Simulation summary

Compound  Space group  Method  Result
hafnium niobium silicide (Hf₅NbSi₄)  P4/m, No. 83  DFT-r2SCAN  computed band gap 0.00 eV
tin phosphide (SnP₇)  P2₁/c, No. 14  DFT-r2SCAN  bulk modulus 32 GPa
intermetallic YMgAgGa  F4̄3m, No. 216  DFT-r2SCAN  electrons per atom (filled shells, Ga 4p) 2.9; band centre from the Fermi level (filled shells, Ga 4p) -2.29 eV
La2FeRuSi4  Amm2  DFT-r2SCAN  bulk modulus 110 GPa